{"compound": "bond scission of adsorbed CH3CH that gives CH3C* and H* on tungsten (110)", "method": "optB88-vdW//rev-vdW-DF2", "remark": "the same calculation in rev-vdW-DF2 missed its lab check", "ETS − EIS, with the adsorbed reactant as initial state [eV]": 0.12}
{"compound": "beryllium-substituted bulk Al0.67Sc0.33N in the graphite-like hexagonal phase (sheets held planar, 18.8% of cations substituted, compensated by removing 6.25% of the nitrogen)", "system": "0 GPa, Al23Sc16Be9N45 quasirandom supercell, single configuration", "method": "r2SCAN+rVV10", "effective CN of N": 4.1, "average length of bonds to N [Å]": 1.946}
{"compound": "Y3Pd2Si3", "space_group": "Cmcm", "system": "r2SCAN structure, axes a < b < c", "method": "PBEsol + Boltzmann transport with a constant relaxation time", "remark": "the same calculation in r2SCAN missed its lab check on Hall coefficients for a constant mean free path; so anisotropic that a polycrystal's value can lie far from the mean", "ordinary Hall coefficient for B ∥ a and ωcτ ≪ 1 at 295 K (RH < 0 for electrons) [×10⁻¹⁰ m³/C]": -5.87, "initial slope dρ_H/dB of the ordinary Hall resistivity for B ∥ b at 295 K (negative if electron-like) [×10⁻¹⁰ m³/C]": 6.25, "RH (ordinary, B → 0, B ∥ c, T = 295 K, negative if electron-like) [×10⁻¹⁰ m³/C]": 10.5, "ordinary Hall coefficient R0 in the weak-field limit at 295 K, averaged over directions (negative for electron-like carriers) [×10⁻¹⁰ m³/C]": 3.64}
{"compound": "bond scission of adsorbed SiF2(CH3)2 that gives SiF(CH3)2* and F* on molybdenum (110)", "method": "harmonic transition-state theory on r2SCAN+rVV10//rev-vdW-DF2", "remark": "the same calculation in rev-vdW-DF2 missed its lab check on barriers", "log10 k_fwd (s⁻¹) at 200 °C": 6.8, "log10 k_fwd (s⁻¹) at 300 °C": 7.4, "log10 k_fwd (s⁻¹) at 400 °C": 7.9, "log10(k_rev/s⁻¹) at 300 °C, per site at unit coverages": 2.3, "log10 of the reactive sticking probability at 300 °C": -3.6}
{"compound": "solid Ga2(C2H6NO)2(Me)4 (C2H6NO has SMILES CN(C)[O-])", "system": "molecular solid, P21/c, 2 f.u. per primitive cell", "method": "r2SCAN+rVV10//rev-vdW-DF2", "remark": "the same calculation in rev-vdW-DF2 missed its lab check on differences between like compounds; melting and decomposition are ignored", "log10 of the vapor pressure in Pa at 25 °C": -1.4, "log10 of the vapor pressure in Pa at 75 °C": 1.2, "log10 of the vapor pressure in Pa at 125 °C": 3.2, "solid–vapour equilibrium temperature at 1 Torr [K]": 370}
{"compound": "gas-phase TeBr homolysis to Te and Br", "method": "PBE0-D3(BJ)//ωB97X-D3(BJ)", "remark": "not checked against measurements", "ΔE_diss(0 K) [eV]": 2.33}
{"compound": "Ta(NMe2)5 adsorbed on bare bixbyite Y2O3(111)", "system": "0.52 intact molecules per nm²", "method": "r2SCAN+rVV10", "deformation energy of the surface [eV]": 1.11, "adsorbate deformation energy [eV]": 3.11, "interaction term of the adsorption energy, with adsorbate and surface in their deformed geometries [eV]": -6.54, "non-local van der Waals contribution to the adsorption energy [eV]": -1.07}
{"compound": "zinc blende Si0.5Ge0.5", "space_group": "F-43m", "system": "diffusion of interstitial tin, an ordered alloy, path: the lowest for long-range travel, charge 0", "method": "PBEsol", "remark": "a rival form or path lies close; not checked against measurements", "lowest principal component of the activation elastic dipole tensor, transition state minus the orientation average of the ground state (positive if the crystal expands) [eV]": -9.6, "middle principal value of the elastic dipole difference between the transition state and the orientational average of the ground state, positive for expansion [eV]": -2.3, "highest principal value of the activation elastic dipole tensor (saddle point minus orientation-averaged ground state, positive for expansion) [eV]": 10.6}
{"compound": "Cu atom inserted into amorphous Ta3N5", "system": "q = +2, EF = Eg/2 above the VBM, average of the lowest-energy sites of all cells", "method": "r2SCAN+rVV10 on r2SCAN geometries", "remark": "not checked against measurements; a learned potential made the glass", "solution energy with respect to elemental bulk Cu [eV]": -0.26, "solution energy relative to a free Cu atom [eV]": -4.39}
{"compound": "amorphous InGaZnO4", "system": "In atom (bonded to 6 O; 3.68 Å from the defect) at an O vacancy holding two H (charge +2; as one H on metal and a hydroxyl; the missing O was bonded to 2 Ga and 1 Zn; nearest metals Ga at 2.0 Å, Zn at 2.1 Å, Ga at 2.5 Å, Ga at 3.1 Å and In at 3.4 Å)", "method": "r2SCAN", "remark": "such values missed their lab check, which had only other elements; a learned potential made the glass", "¹¹⁵In quadrupolar coupling constant C_Q [MHz]": 209, "electric-field-gradient (EFG) asymmetry η": 0.67}
{"compound": "alpha-quartz SiO2", "space_group": "P3_221", "system": "vacancy–hydrogen defect pair (V_Si–H_i), charge -1, atom: Si with 4 O at 1.56 to 1.66 Å, 2.8 Å from the defect", "method": "HSE06 ΔSCF on r2SCAN geometries", "remark": "such values missed their lab check; the frozen core may make Si's shifts 10 to 20% too large", "Si 2p core-level binding energy shift from the defect-free crystal [eV]": -2.07}
{"compound": "monoclinic Ga2O3", "system": "nitrogen–silicon defect pair (N_O–Si_Ga), charge 0, on the O site with 4 Ga at 1.87 to 2.07 Å and the Ga site with 4 O at 1.84 to 1.87 Å, atom: O with 1 Si at 1.67 Å and 2 Ga at 2.04 Å, 1.7 Å from the defect", "method": "PBEsol ΔSCF on r2SCAN geometries", "remark": "such values missed their lab check", "O 1s core-level shift relative to the same site in the perfect crystal [eV]": 0.51, "O 1s core-level binding energy shift relative to the average over O sites in the perfect crystal [eV]": 0.29}
{"compound": "c-Si", "system": "substitutional hafnium atom, neutral charge state, relaxed off-site Hf configuration", "method": "PBEsol", "remark": "from a small supercell, whose images affect the defect strongly", "on-site force constant of Hf along the softest direction [eV/Å²]": 5.4, "intermediate principal on-site spring constant k_mid of hafnium [eV/Å²]": 15.4, "largest eigenvalue of the on-site force-constant matrix of Hf [eV/Å²]": 15.4}
{"compound": "A-type La2O3", "system": "tin at the lanthanum position", "method": "DD-RSH-CAM", "nearest-neighbor Sn-O distance (charge state +1) [Å]": 2.10, "distance of the Sn atom from the lattice site, charge +1 [Å]": 0.25, "nearest-neighbor Sn-O distance (charge state -1) [Å]": 2.14, "distance of the Sn atom from the lattice site, charge -1 [Å]": 0.17}
{"compound": "4H-SiC", "system": "yttrium at the carbon position, substitutional site 2a, coordination number 4 with Si ligands, mean bond length at the site 1.89 Å", "method": "r2SCAN with HSE06 band edges", "remark": "a further charge may be stable; this method missed its lab check", "minimum stable charge state [e]": -1}
{"compound": "H2 molecule at an interstitial site in amorphous InGaZnO with an In:Ga:Zn ratio of 1:1:4", "system": "site-averaged next to voids, Fermi level at Ec, reference state: gaseous H2", "method": "HSE06", "remark": "a learned potential made the glass; not checked against measurements", "formation energy of molecular H2 (q = 0) [eV]": 0.23}